Simulation summary

Compound; Space group; System; Theory; Remark; Result
Mg2 Pb2 S1 Se1 Te2; Pm, #6; -; PBEsol; -; lowest optical phonon at the zone centre (negative if imaginary) 36.78 cm⁻¹
Al1 Bi1 Li1 O6 Sc1; R3, #146; uniaxial strain ∥ [1-100]: +1.5%; r2SCAN; without LO-TO splitting; highest zone-center phonon 682 cm⁻¹
In1 Li1 Te2; P-3m1, #164; -; HSE06; -; lowest optical phonon at the zone centre (negative if imaginary) 82.75 cm⁻¹
SiSe2O6; P21/c; -; HSE06; -; theoretical band gap 6.23 eV